Calculated properties

- C3H7NO7Zn (P212121): HSE calculated band-gap energy 6.31 eV
- Pr2Re3Si5 (P4/mnc): r²SCAN minimum rhenium–silicon bond distance d_min 2.46 angstrom, minimum praseodymium–silicon bond distance d_min 2.91 angstrom
- Ga4Al2O9 (P-3c1): r²SCAN electron density-of-states effective mass 0.31 m₀, conduction band effective density of states N_c at 300 K 4.4e+18 per cm³, energy separation to the next conduction band 1.15 eV, effective mass of a hole (m*_h) 2.3 m₀, m_h* (DOS) 7.1 m₀, effective valence band density of states (300 K) 4.7e+20 per cm³
- F6NaRb5 (C2/m): r²SCAN m_e* 0.50 m₀
- NbPdSi (P21/m): r²SCAN V/N 15.1 Å3/atom
- Br6KMgTi (Cc): r²SCAN+U+rVV10 electron density-of-states effective mass 7.4 m₀, conduction band effective density of states N_c at 300 K 5e+20 per cm³, energy offset of the next same-spin conduction band 0.00 eV, separation between the spin-up and spin-down conduction band minima 0.69 eV, effective mass of a hole (m*_h) 10 m₀, m_h* (DOS) 7.4 m₀
- BaGaNi (P21/c): r²SCAN ε_2^inter(0.5 eV) 53, ε_2^inter(0.75 eV) 33, ε_2^inter(1 eV) 25, ε_2^inter(1.25 eV) 20, ε_2^inter(1.5 eV) 17, ε_2^inter(2 eV) 12
- C30H30Cl10N6Pu (P-1): r²SCAN+rVV10 calculated band-gap energy 1.34 eV
- CaSn5Te6 (C2/m): r²SCAN+rVV10 shear modulus of elasticity 28.4 GPa, Young's modulus 70.6 GPa, Poisson ratio 0.24, ρ 6.06 g cm⁻³, K 45.8 GPa, A^U 2.5
- AlMnSi (I4mm): r²SCAN shifted to the HSE06 gap calculated absorption onset energy minus bandgap 0.35 eV, absorption threshold for vertical transitions at α = 10 μm⁻¹ 2.94 eV, 589 nm absorption coefficient due to k-conserving transitions 0.00 per μm, ideal PCE at 0.5 μm absorber thickness (direct transitions only) 11.9 %
- CoMg2Sn (P63/mmc): r²SCAN V/N 18.2 Å3/atom
- Hf2CoIrSb2 (Pm): r²SCAN 5d orbital population per Hf atom (occupied states) 3.1, centre of gravity of the occupied Hf 5d states with respect to the top of the valence band -2.41 eV, 3d orbital population per Co atom (occupied states) 8.1, centre of gravity of the occupied Co 3d states with respect to the top of the valence band -1.42 eV, 5d orbital population per Ir atom (occupied states) 8.1, centre of gravity of the occupied Ir 5d states with respect to the top of the valence band -3.03 eV
- CdF9K3Zn2 (P-3m1): r²SCAN V/N 14.3 Å3/atom
- CeRa3Se7 (Imm2): r²SCAN+rVV10 mean Bader atomic volume of radium 31.2 Å3, mean Bader atomic volume of cerium 19.3 Å3, mean Bader atomic volume of selenium 34.9 Å3
- MgMoNi6 (P4/mmm): r²SCAN DOS(E_F) 0.24 per eV per atom
- AsCaNi2P (I4mm): r²SCAN modulus of the nickel nuclear quadrupole coupling e²Qq/h 6.94 MHz, highest Ni NQR frequency 3.47 MHz, arsenic electric field gradient (V_zz) 14.6 ×10²¹ V/m², electric field gradient asymmetry η at the arsenic nucleus 0.00, modulus of the arsenic nuclear quadrupole coupling e²Qq/h 110 MHz, highest As NQR frequency 54.8 MHz